Q: What does SevenNet-l3i5 (machine-learned potential) give for tetragonal La<sub>2</sub>O<sub>3</sub> (space group P-4m2)?
A: The Voigt–Reuss–Hill shear modulus is 36.96 GPa, the VRH-averaged elastic modulus E is 98.61 GPa, the c<sub>11</sub> is 163.2 GPa, the c<sub>12</sub> is 77.36 GPa, the c<sub>13</sub> is 60.70 GPa and the c<sub>33</sub> is 167.0 GPa.

Task: estimate the r2SCAN meta-GGA result for CrSi2 (space group P6422) (+2.4% uniaxial strain along [0001], other dimensions held).
Answer: directional harmonic mean hole mass ⟨1/m<sub>h</sub>*⟩⁻¹ 1.218 m₀, total energy per atom referenced to zero strain 8.825 meV/atom and uniaxial stress σ (positive in tension) 9.786 GPa
As measured, unstrained CrSi2 (C40, P6222) has a hole mass of 3.2 m_e (density-of-states).